Calculated properties

Al$_{2}$TaHf$_{3}$C$_{2}$ (No. 156)
functional: PBEsol
volume: 15.6 Å³/atom

SnPb$_{3}$STe$_{3}$ (No. 160), -2% uniaxial strain along [0001]
functional: HSE06
volume: 31.6 Å³/atom